compound, case, functional, remark, result
outward migration of oxygen at Pd(111), "3 O adatoms per cell (5.0 per nm²), the least tightly bound one going from its lowest-energy absorbed state 2.15–4.3 Å deep to the lowest-energy one up to 2.15 Å deep, the rest staying on the surface", BEEF-vdW + harmonic transition-state theory on rescaled rev-vdW-DF2 geometries and vibrations, not checked against measurements, log10 of the rate constant in s⁻¹ (200 °C) 3.9; log10 of the rate constant in s⁻¹ (300 °C) 5.5; log10 of the rate constant in s⁻¹ (400 °C) 6.6
vitreous GeS2, "reaction S-S + HCl → S-Cl + H-S of one molecule with one S-S bond, d(S–S) = 2.06 Å for a single typical bond, attacked S: 1 S, 1 Ge, leaving S: 1 S, 1 Ge, 94° to the bond", transition-state theory on r2SCAN+rVV10, not checked against measurements; a learned potential made the glass; may be several orders of magnitude too high; no tunnelling or back reaction, "log10 of the rate constant in s⁻¹ (once the molecule is beside the bond, 25 °C) -21.5; log10 of the rate per bond in s⁻¹ (in equilibrium with the gas at 1 bar, 25 °C) -22.7"
outward diffusion of F at the W(100) surface, "1.2 F atoms/nm², from its most stable site up to 2.15 Å deep to that on the surface", rev-vdW-DF2 + harmonic transition-state theory, not checked against measurements, log10 of the rate constant in s⁻¹ (200 °C) 7.9; log10 of the rate constant in s⁻¹ (300 °C) 8.6; log10 of the rate constant in s⁻¹ (400 °C) 9.1
"amorphous SiOC (9 at.% C, no H, modeled as Si42C10O64)", "reaction Si-C + H2S → Si-SH + H-C of one molecule with one Si-C bond, one representative site: d(Si–C) = 1.88 Å, attacked Si neighbors 2 O + 2 C, leaving C neighbors 4 Si, ∠Si–C–Si = 87°, 109°, 139° from this bond", transition-state theory on r2SCAN+rVV10, not checked against measurements; the glass is a bond-switching model; may be several orders of magnitude too high; no tunnelling or back reaction, "log10 of the rate constant in s⁻¹ (once the molecule is beside the bond, 25 °C) -26.8; log10 of the rate per bond in s⁻¹ (in equilibrium with the gas at 1 bar, 25 °C) -27.0"
"SiOₓ glass (x = 1.75, simulated as Si40O70)", "reaction Si-Si + HBr → Si-Br + H-Si of one molecule with one Si-Si bond, local geometry of one site picked for a low-lying saddle point: 2.32 Å bond from the attacked Si (bound to 3 O, 1 Si) to the leaving Si (bound to 3 O, 1 Si, angles to the bond 104°, 114° and 115°)", transition-state theory on r2SCAN+rVV10, not checked against measurements; the glass is a bond-switching model; other bonds change too; may be several orders of magnitude too high; no tunnelling or back reaction, "log10 of the rate constant in s⁻¹ (once the molecule is beside the bond, 25 °C) -7.5; log10 of the rate per bond in s⁻¹ (in equilibrium with the gas at 1 bar, 25 °C) -8.1"
vitreous La2Si2O7, "reaction Si-O + HCl → Si-Cl + H-O of one molecule with one Si-O bond, one representative site: d(Si–O) = 1.69 Å, attacked Si neighbors 4 O, leaving O neighbors 2 Si + 1 La, ∠Si–O–X = 90°, 135° from this bond", transition-state theory on r2SCAN+rVV10, "not checked against measurements; a learned potential made the glass; other bonds change too; the search is unsure in glasses with a metal; the highest of 3 saddles; includes the molecule's move from another atom, where it may react more easily; leaves out any barrier to the bond's final parting; no tunnelling or back reaction", "log10 of the rate constant in s⁻¹ (once the molecule is beside the bond, 400 °C) 12.2; log10 of the rate constant in s⁻¹ (once the molecule is beside the bond, 900 °C) 12.7"
near-surface diffusion of F deeper into Al/Rh-terminated RhAl(110), "the most weakly bound atom of an adsorbed layer of 10.6 F atoms/nm² (8 per cell), with the others left on the surface, from its most stable site on the surface to that 2.15 to 4.3 Å deep", BEEF-vdW + harmonic transition-state theory on rescaled rev-vdW-DF2 geometries and vibrations, "not checked against measurements; the layer reconstructs the surface, and other reconstructions may be lower; metastable, as a structure with another adatom moved lies lower", log10 of the rate constant in s⁻¹ (200 °C) -33.1; log10 of the rate constant in s⁻¹ (300 °C) -25.2; log10 of the rate constant in s⁻¹ (400 °C) -19.7
inward nitrogen diffusion at NiAl(100) (Al-terminated), "1.5 N/nm², most stable site at depth ≤ 2.15 Å → most stable site at 2.15–4.3 Å depth", RPBE + harmonic transition-state theory on rescaled rev-vdW-DF2 geometries and vibrations, "not checked against measurements; run without spin, though it may be magnetic", log10 of the rate constant in s⁻¹ (200 °C) 3.0; log10 of the rate constant in s⁻¹ (300 °C) 4.8; log10 of the rate constant in s⁻¹ (400 °C) 6.0
N out-diffusion at the Si/Ti-terminated TiSi(210) surface, "axes b < c < a, 1.0 N atoms/nm², from its most stable site 2.15 to 4.3 Å deep to that up to 2.15 Å deep", rev-vdW-DF2 + harmonic transition-state theory, not checked against measurements, log10 of the rate constant in s⁻¹ (200 °C) 4.1; log10 of the rate constant in s⁻¹ (300 °C) 5.6; log10 of the rate constant in s⁻¹ (400 °C) 6.6
nitrogen in-diffusion at the ferromagnetic cobalt(0001) surface, "most weakly bound N adatom at a coverage of 10.5 atoms/nm² (5 per cell), the rest remaining adsorbed, from its most stable surface site to its most stable subsurface site within 2.15 Å of the surface", RPBE + harmonic transition-state theory on rescaled rev-vdW-DF2 geometries and vibrations, not checked against measurements; a lower route may have been missed, log10 of the rate constant in s⁻¹ (200 °C) 4.2; log10 of the rate constant in s⁻¹ (300 °C) 5.7; log10 of the rate constant in s⁻¹ (400 °C) 6.8
outward diffusion of F at the Mo(100) surface, "the most weakly bound atom of an adsorbed layer of 10.1 F atoms/nm² (8 per cell), with the others left on the surface, from its most stable site up to 2.15 Å deep to that on the surface", r2SCAN+rVV10 + harmonic transition-state theory on rescaled rev-vdW-DF2 geometries and vibrations, "not checked against measurements; a lower route may have been missed; the saddle leads to a state with another adatom moved; almost no barrier, so only a formal rate", log10 of the rate constant in s⁻¹ (200 °C) 12.8; log10 of the rate constant in s⁻¹ (300 °C) 12.8; log10 of the rate constant in s⁻¹ (400 °C) 12.9
outward F diffusion at PtSi(011) (Si-terminated), "lattice parameters b < a < c, adsorbed F at 5.1 atoms/nm² (4 per cell), the weakest-bound one taken from its lowest-energy site up to 2.37 Å deep to its lowest-energy surface site, others left on the surface", RPBE + harmonic transition-state theory on rescaled rev-vdW-DF2 geometries and vibrations, not checked against measurements; the saddle leads to a state with a displaced host atom, log10 of the rate constant in s⁻¹ (200 °C) -0.3; log10 of the rate constant in s⁻¹ (300 °C) 2.0; log10 of the rate constant in s⁻¹ (400 °C) 3.6
hydrogenated amorphous silicon carbide (SiC:H) with 42% H (modelled as Si40C44H60), "reaction Si-H + HBr → Si-Br + H2 of one molecule with one Si-H bond, at one 1.48 Å bond picked as typical, with the attacked Si bonded to 1 H, 1 C and 2 Si, and the leaving H to 1 Si", transition-state theory on r2SCAN+rVV10, not checked against measurements; the glass is a bond-switching model; other bonds change too; may be several orders of magnitude too high; the highest of 2 saddles; the molecule is no longer intact at the start; a higher saddle may lie on the way; no tunnelling or back reaction, "log10 of the rate constant in s⁻¹ (once the molecule is beside the bond, 25 °C) -20.5"
vitreous InGaZnO4, "reaction In-O + H2 → In-H + H-O of one molecule with one In-O bond, typical site, 2.18 Å In–O bond between the attacked In (bonded to 5 O) and the leaving O (bonded to 1 Ga, 1 Zn and 1 In, at 114° and 126° to the bond)", transition-state theory on r2SCAN+rVV10, not checked against measurements; a learned potential made the glass; the search is unsure in glasses with a metal; reducing the cations instead may be far more favourable; no tunnelling or back reaction, "log10 of the rate constant in s⁻¹ (once the molecule is beside the bond, 400 °C) 10.1; log10 of the rate per bond in s⁻¹ (in equilibrium with the gas at 1 bar, 400 °C) -6.2; log10 of the rate constant in s⁻¹ (once the molecule is beside the bond, 900 °C) 11.3; log10 of the rate per bond in s⁻¹ (in equilibrium with the gas at 1 bar, 900 °C) -0.8"
outward diffusion of N at the Al/Ru-terminated RuAl(110) surface, "the most weakly bound atom of an adsorbed layer of 5.3 N atoms/nm² (4 per cell), with the others left on the surface, from its most stable site 2.15 to 4.3 Å deep to that up to 2.15 Å deep", BEEF-vdW + harmonic transition-state theory on rescaled rev-vdW-DF2 geometries and vibrations, not checked against measurements, log10 of the rate constant in s⁻¹ (200 °C) -6.8; log10 of the rate constant in s⁻¹ (300 °C) -3.3; log10 of the rate constant in s⁻¹ (400 °C) -0.8
near-surface diffusion of S deeper into Al/Co-terminated CoAl(110), "sulfur at 1.5 atoms/nm², surface-to-subsurface, from the lowest-energy surface site to the lowest-energy site 2.15–4.3 Å deep", rev-vdW-DF2 + harmonic transition-state theory, not checked against measurements; the saddle leads to a state with a displaced host atom, log10 of the rate constant in s⁻¹ (200 °C) -70.6; log10 of the rate constant in s⁻¹ (300 °C) -56.2; log10 of the rate constant in s⁻¹ (400 °C) -46.0